According to r2SCAN+rVV10, Ac2GeAt2 in R-3m has an energy of formation of -1.32 eV/atom.
At the r2SCAN with HSE06 band edges level, an oxygen vacancy in hexagonal Sr₃Ta₆Si₄O₂₆ in P-62m, hexagonal (crystallographic site 3f, (x, y, z) = (0.78, 0, 0)) (remark: further charges may be stable) shows a unpaired electrons (charge +2) of 0.00 and a unpaired electrons (charge +1) of 1.
According to r2SCAN with HSE06 band edges, antisite copper on the cadmium sublattice in monoclinic CuCdGaS₃ in Cm, monoclinic has a transition level above valence band (0/-1) of 0.63 eV and a transition level below conduction band (0/-1) of 0.79 eV.
At the r2SCAN with HSE06 band edges level, gallium replacing germanium in β-Ge₃N₄ (remark: further charges may be stable) shows a unpaired electrons (charge 0) of 1 and a unpaired electrons (charge -1) of 0.00.
At the r2SCAN with HSE06 band edges level, Al vacancy in AgZn2AlSe4 in I-42m (in the growth that favours it most) (remark: further charges may be stable) shows a formation energy with Fermi level at valence band top (charge +1) of 1.54 eV, a formation energy with Fermi level at valence band top (charge 0) of 2.08 eV, a formation energy with Fermi level at valence band top (charge -1) of 2.86 eV, a formation energy with Fermi level at valence band top (charge -2) of 4.15 eV and a formation energy with Fermi level at valence band top (charge -3) of 5.99 eV.
At the r2SCAN with HSE06 band edges level, Si vacancy in 24R-SiC in R3m (site 3a at 0 0 0.71) shows a transition level above valence band (+2/+1) of 1.40 eV, a transition level below conduction band (+2/+1) of 1.21 eV, a transition level above valence band (+1/-1) of 1.81 eV, a transition level below conduction band (+1/-1) of 0.80 eV, a transition level above valence band (-1/-2) of 2.53 eV and a transition level below conduction band (-1/-2) of 0.08 eV.
According to DFT-r2SCAN, the orthorhombic ScCoSi₂ (010) surface in Cmcm, orthorhombic (top layer Sc, then 2 Si) has a surface energy of 1.37 J/m2.
At the r2SCAN with HSE06 band edges level, carbon replacing oxygen in triclinic BaAl₂(P₂O₇)₂ in P-1, triclinic (2i Wyckoff site with reduced coordinates (0.23, 0.64, 0.98)) shows a unpaired electrons (charge +2) of 0.00, a unpaired electrons (charge +1) of 1, a unpaired electrons (charge 0) of 0.00, a unpaired electrons (charge -1) of 1 and a unpaired electrons (charge -2) of 0.00.
At the r2SCAN with HSE06 band edges level, Al on Si's site in Zn2GeSiN4 in I-4 shows a unpaired electrons (charge +1) of 0.00, a unpaired electrons (charge 0) of 1 and a unpaired electrons (charge -1) of 0.00.
According to DFT-HSE06, nitrogen replacing sulfur in monoclinic Zn₂TeS in Cm, monoclinic (Wyckoff position 2a (0.18, 0, 0.05)) has a transition level above valence band (0/-1) of 0.05 eV and a transition level below conduction band (0/-1) of 2.06 eV.
At the DFT-r2SCAN level, the tetragonal CaAl₄ (101) surface in I4/mmm, tetragonal (top layer a half-occupied layer of Ca, then Al) shows a tensile surface stress averaged over directions of 0.6 N/m.
At the PBE0 level, the molybdenum–carbon complex (Mo_In–C_O) in bixbyite In₂O₃ in Ia-3, cubic (remark: C_O–Mo_In(+6) has rearranged away from the named sites; C_O–Mo_In(+6) may not be converged; the host may rearrange around C_O–Mo_In(+6); a level of C_O–Mo_In may be missing) shows a transition level above valence band (+6/+3) of 1.58 eV.